## amorphous InGaZnO4, O atom (bonded to 1 In, 1 Ga and 2 Zn; 3.28 Å from the defect) at interstitial H (charge -1; as H on metal; nearest metals Zn at 1.7 Å, Ga at 1.9 Å, In at 3.0 Å, In at 3.3 Å and Zn at 3.4 Å)
HSE06 on r2SCAN geometries results
remark: such values missed their lab check; a learned potential made the glass; usually not the lowest form at this charge
nuclear quadrupole coupling constant C_Q of ¹⁷O: 3.10 MHz